First-principles data

DFT-PBEsol run on Ti2RuNiAl2 (space group P-6m2, no. 187) finished: second-order elastic constant C33 = 239.7 GPa, second-order elastic constant C44 = 26.91 GPa, free-carrier plasma energy averaged over all directions = 3.903 eV, in-plane Drude plasma frequency = 3.641 eV, intraband plasma frequency ωp (E ∥ c) = 4.379 eV, (ρλ)_avg over directions = 11.33 10⁻¹⁶ Ω m²
revTPSS run on LaAu4Pd (space group F-43m, no. 216) finished: E_form = -0.47 eV/atom
revTPSS run on Rb2Li2SrP2 (space group R-3m, no. 166) (remark: doubtful: it includes the strain energy of another functional's geometry) finished: E_form = -0.64 eV/atom
MS-PBEl run on CrAsS4 (space group C2/m, no. 12) finished: density of electronic states g(E) within roughly 0.2 eV on either side of the Fermi level = 0.372 states/eV per atom, spin polarization ratio near the Fermi energy = 56.73 %, maximum spin magnetic moment on a single atom = 2.721 μB
r2SCAN+D3(BJ)-ATM run on CsLuS2 (space group P6_3/mmc, no. 194) finished: E_form = -2.18 eV/atom
r2SCAN-L run on K2PtF4Cl2 (space group I4/mmm, no. 139) finished: E_form = -1.95 eV/atom
HSEsol run on ordered PbZnSe1.5Te0.5 (space group Cm, no. 8) (remark: doubtful) finished: average electron effective mass = 0.24 mₑ
DFT-r2SCAN run on GaIn4P2As3 (space group Imm2), +3% biaxial strain in the (001) plane (remark: without LO-TO splitting) finished: highest Γ-point phonon frequency = 311 cm⁻¹